Computed values

Q: What does HSE06 give for monoclinic W4Mo3(001) [C2/m, no. 12] (t_film = 15.6 Å)?
A: The calculated electronic band gap is 0.00 eV.